calcium silicon nitride (No. 19) by HSE06 => computed band gap 5.37 eV; vs experiment: CaSiN2 (orthorhombic, Pbca): optical gap 4.16 eV (approximate value, diffuse reflection spectrum)